Calculated properties

With HSE06 ΔSCF on r2SCAN+rVV10 geometries, we obtain for an N atom (in C6H17HfN2O; bonded to 2 C and Hf; one of 2 alike) of the adsorbed product of the step O-Hf(NEtMe)3* + H2O → O-Hf(NEtMe)2(OH)* + HNEtMe (earlier: Hf(NEtMe)4 binds at O-H and loses NEtMe as HNEtMe) on hydroxylated (001) surface of monoclinic HfO2 with 7.6 bridging OH groups per nm² (surface concentration Γ = 0.95 nm⁻²) (remark: not checked against measurements; the product may have lower forms) a nitrogen 1s core-level shift (CLS) from the N site with 2 C and one Hf as nearest neighbours in an isolated Hf(NEtMe)4 molecule of -0.50 eV.

With r2SCAN ΔSCF on r2SCAN+rVV10 geometries, we obtain for an N atom (in NH2; bonded to 2 H, and to O of the surface; accepting an H bond from O) of reacted NH (turned into NH2 (with H from the slab, on O)) on amorphous SiO2 with 4.1 OH per nm² (coverage 0.69 per nm²) (remark: not checked against measurements; one small patch, and a learned potential made the glass; the surface is metastable, as it has a lower form; other products may be lower) a N 1s BE shift from N with 3 bonded H neighbors in NH3 vapor of 1.53 eV, an initial-state component of the N 1s binding energy shift with respect to N coordinated by 3 H atoms in gaseous NH3 of 3.05 eV and a core-hole screening part of the N 1s CLS relative to N coordinated to 3 H in an isolated NH3 molecule of -1.52 eV.

With HSE06 ΔSCF on r2SCAN+rVV10 geometries, we obtain for an N atom (in F4H3MoN2; bonded to H, N and Mo) of the adsorbed product of the step N-MoF5* + N2H4 → N-MoF4(NHNH2)* + HF (earlier: MoF6 binds at N-H and loses F as HF) on Si3N4(0001) (β phase, NH2: 6.0 nm⁻², NH: 6.0 nm⁻²) (surface concentration Γ = 0.67 nm⁻²) (remark: not checked against measurements; the product may have lower forms; less sure, as electrons probably drifted into a level that the hole pulls down) a ΔBE(N 1s) vs. N bonded to 2 H and N in N2H4(g) of -2.90 eV.